Calculated properties

According to DFT-PBEsol, a neutral Sb monovacancy (V<sub>Sb</sub>) (site 1 of 5) in In<sub>2</sub>Ga<sub>3</sub>Sb<sub>5</sub> (space group Cm) (30 atoms per supercell) (remark: doubtful: it relaxed to a cell whose proportions differ from the given one's by over 8%) has a N(E) within ~0.4 eV of E<sub>F</sub> of 0.201 states/eV per atom.
At the rev-vdW-DF2 level, a neutral Al monovacancy (V<sub>Al</sub>) (site 1 of 3) in D023 ZrAl<sub>3</sub> (40 atoms per supercell) shows a N(E) within ~0.4 eV of E<sub>F</sub> of 0.322 states/eV per atom.
According to rev-vdW-DF2, neutral Se on the S site (Se<sub>S</sub>) in NbPtSSe<sub>3</sub> (space group P3m1) (24 atoms per supercell) has a N(E) within ~0.4 eV of E<sub>F</sub> of 0.444 states/eV per atom.
According to DFT-r2SCAN, hexagonal Ni6PGaSn (space group No. 174) has a N(E) within ~0.4 eV of E<sub>F</sub> of 0.300 states/eV per atom.
According to DFT-PBE, a Fe substitutional on Ni (Fe<sub>Ni</sub>) (site 2 of 2) in Ni<sub>4</sub>AgZn<sub>5</sub> (space group P4/mmm) (doped with 25% iron) has a N(E) within ~0.4 eV of E<sub>F</sub> of 0.454 states/eV per atom, a degree of spin polarisation around E<sub>F</sub> of -21.86 %, a total magnetization of the cell of 2.221 Bohr magnetons and a largest single-site spin moment (m<sub>max</sub>) of 2.388 Bohr magnetons.
According to DFT-PBE, neutral Mg on the Li site (Mg<sub>Li</sub>) in Li<sub>2</sub>MgAg<sub>4</sub>Zn (space group R-3m) (32 atoms per supercell) has a N(E) within ~0.4 eV of E<sub>F</sub> of 0.292 states/eV per atom.
According to PBE+D3(BJ), Ti<sub>3</sub>Se<sub>4</sub>Te<sub>2</sub> (space group P-3m1) has a N(E) within ~0.4 eV of E<sub>F</sub> of 0.418 states/eV per atom.
According to DFT-PBEsol, MoCrC<sub>2</sub> (space group P6<sub>3</sub>/mmc) has a N(E) within ~0.4 eV of E<sub>F</sub> of 0.373 states/eV per atom.
According to DFT-PBEsol, a S substitutional on P (S<sub>P</sub>) in BaIr<sub>2</sub>P<sub>2</sub> (space group I4/mmm) (1 of 10 replaced) has a N(E) within ~0.4 eV of E<sub>F</sub> of 0.463 states/eV per atom.
According to DFT-PBE, Li<sub>2</sub>CuO<sub>2</sub> (space group Immm) (remark: doubtful) has a N(E) within ~0.4 eV of E<sub>F</sub> of 0.446 states/eV per atom.
At the DFT-r2SCAN level, a Ta substitutional on Mo (Ta<sub>Mo</sub>) (site 4 of 4) in TiMo<sub>2</sub>SiC<sub>4</sub> (space group P3m1) (doped with 25% tantalum) shows a N(E) within ~0.4 eV of E<sub>F</sub> of 0.452 states/eV per atom.
According to DFT (LDA), a neutral Mo monovacancy (V<sub>Mo</sub>) in MoRu<sub>3</sub> (space group P6<sub>3</sub>/mmc) (24 atoms per supercell) has a N(E) within ~0.4 eV of E<sub>F</sub> of 1.001 states/eV per atom.
At the DFT-r2SCAN level, an Ag substitutional on Au (Ag<sub>Au</sub>) (next to 4 Au and 8 Pt) in Pt<sub>5</sub>Au<sub>3</sub> (space group I4/mmm) (1 of 12 replaced) shows a N(E) within ~0.4 eV of E<sub>F</sub> of 0.814 states/eV per atom.
According to DFT-r2SCAN, B substituting for C (site 1 of 2) in Pb4C3Ge (space group P-4m2) (16.7% B) (remark: doubtful: the average over energy may be far from the value at the Fermi level itself, and can even change the other way) has a N(E) within ~0.4 eV of E<sub>F</sub> of 0.154 states/eV per atom.
According to SCAN, InGaSbAs (space group R3m) has a N(E) within ~0.4 eV of E<sub>F</sub> of 0.094 states/eV per atom.
At the DFT (LDA) level, neutral hafnium on the niobium site (HfNb) in NbHfO4 (space group P-4m2) (24-atom cell) (remark: doubtful) shows a N(E) within ~0.4 eV of E<sub>F</sub> of 0.431 states/eV per atom.
At the r²SCAN+rVV10 level, Ta2NbGe6 (space group C222) shows a N(E) within ~0.4 eV of E<sub>F</sub> of 0.315 states/eV per atom.
According to DFT (LDA), a N substitutional on C (N<sub>C</sub>) (4-fold site) in InAl<sub>3</sub>C<sub>3</sub> (space group P-6m2) (1 of 12 replaced) has a N(E) within ~0.4 eV of E<sub>F</sub> of 0.224 states/eV per atom.
According to GFN1-xTB (tight binding), neutral Si on the C site (Si<sub>C</sub>) (site 1 of 3) in Si<sub>2</sub>CGe (space group P3m1) (36 atoms per supercell) has a N(E) within ~0.4 eV of E<sub>F</sub> of 0.161 states/eV per atom.
At the DFT-PBE level, Co<sub>2</sub>PtPd (space group Cmmm) shows a N(E) within ~0.4 eV of E<sub>F</sub> of 1.237 states/eV per atom, a degree of spin polarisation around E<sub>F</sub> of -67.54 % and a largest single-site spin moment (m<sub>max</sub>) of 1.918 Bohr magnetons.
At the DFT-r2SCAN level, a Si substitutional on Sb (Si<sub>Sb</sub>) in GeSb<sub>2</sub>Te<sub>4</sub> (space group R-3m) (1 of 8 replaced) shows a N(E) within ~0.4 eV of E<sub>F</sub> of 0.386 states/eV per atom.
According to vdW-DF, ZrWSi (space group P31m) has a N(E) within ~0.4 eV of E<sub>F</sub> of 0.817 states/eV per atom.
According to PW91, Hf3Zr3N4 (space group Cm) has a N(E) within ~0.4 eV of E<sub>F</sub> of 0.612 states/eV per atom.
According to DFT-PBEsol, an In substitutional on Si (In<sub>Si</sub>) in WGeSi (space group I4mm) (doped with 11.1% indium) has a N(E) within ~0.4 eV of E<sub>F</sub> of 0.239 states/eV per atom.